Calculations on Zr15Fe16Co16 (space group Imm2, #44) (no spin) with DFT (r2SCAN) yield a ρ of 8.35 g/cc, a cohesive energy of 4.93 eV/atom and a density of states at the Fermi level of 1.121 per eV per atom.
Calculations on CsC2N5 (space group C2/c) with DFT (r2SCAN) yield a ρ of 2.72 g/cc, a signed distance to the hull of all other phases (positive above) of 247 meV/atom and a cohesive energy of 4.92 eV/atom.
Calculations on ScSbSe3 (space group Pnma) with r2SCAN+rVV10 yield a ρ of 5.11 g/cc, a signed distance to the hull of all other phases (positive above) of 5 meV/atom and a cohesive energy of 4.15 eV/atom.
Calculations on Hf6IrMo11O48 (space group Cm, #8) with r2SCAN+rVV10 yield a ρ of 5.17 g/cc, a signed distance to the hull of all other phases (positive above) of 52 meV/atom and a cohesive energy of 6.24 eV/atom.
Calculations on MnNi4Zn3 (space group P4/mmm) with DFT (r2SCAN) yield a ρ of 8.61 g/cc, a signed distance to the hull of all other phases (positive above) of 17 meV/atom, a cohesive energy of 3.53 eV/atom and a density of states at the Fermi level of 0.34 per eV per atom.
With r2SCAN+rVV10, we obtain for Na2MgSnS4 (space group I-4, #82) a ρ of 2.65 g/cc, a signed distance to the hull of all other phases (positive above) of 57 meV/atom and a cohesive energy of 3.64 eV/atom.
With DFT (r2SCAN), we obtain for kesterite Ag2ZnGeS4 a ρ of 4.66 g/cc, a signed distance to the hull of all other phases (positive above) of -19 meV/atom and a cohesive energy of 3.33 eV/atom. Experiment gives Ag2ZnGeS4 (tetragonal) a density of 4.6799 g/cm³ (calculated from X-ray lattice parameters).
Calculations on TaMoN (space group P4/nmm, #129) with revTPSS yield a ρ of 13.15 g/cc and a density of states at the Fermi level of 0.24 per eV per atom.
Calculations on rubidium oxalate (space group Pbam, #55) with DFT (r2SCAN) yield a ρ of 3.35 g/cc, a signed distance to the hull of all other phases (positive above) of 30 meV/atom and a cohesive energy of 5.16 eV/atom.
Calculations on Ba6SnNb4O18 (space group R-3m, #166) with r2SCAN+rVV10 yield a ρ of 6.47 g/cc, a signed distance to the hull of all other phases (positive above) of -5 meV/atom and a cohesive energy of 6.44 eV/atom.
With r2SCAN+rVV10, we obtain for YAgTe2 (space group P-421m) a ρ of 6.40 g/cc, a signed distance to the hull of all other phases (positive above) of 2 meV/atom and a cohesive energy of 4.21 eV/atom. In experiments on it, the density is 6.45 g/cm³ (tetragonal, AgGdTe2 type, X-ray).
Calculations on Hf4BN2 (space group Cmcm) with DFT (r2SCAN) yield a ρ of 13.15 g/cc, a signed distance to the hull of all other phases (positive above) of 55 meV/atom, a cohesive energy of 7.28 eV/atom and a density of states at the Fermi level of 0.28 per eV per atom.
Calculations on Ag4Cu8WP3S16 (space group Cm, #8) with DFT (r2SCAN) yield a ρ of 4.78 g/cc, a signed distance to the hull of all other phases (positive above) of 42 meV/atom and a cohesive energy of 3.70 eV/atom.
Calculations on V2SiO5 (space group P-1, #2) with DFT (r2SCAN) yield a ρ of 4.21 g/cc, a signed distance to the hull of all other phases (positive above) of 19 meV/atom and a cohesive energy of 6.30 eV/atom.
With DFT (r2SCAN), we obtain for Zn2OSe (space group I-42d, #122) a ρ of 5.71 g/cc, a signed distance to the hull of all other phases (positive above) of 102 meV/atom and a cohesive energy of 3.22 eV/atom.
Calculations on Y3C2 (space group P-3m1, #164) with rev-vdW-DF2 yield a ρ of 4.71 g/cc, a signed distance to the hull of all other phases (positive above) of 11 meV/atom and a density of states at the Fermi level of 0.45 per eV per atom.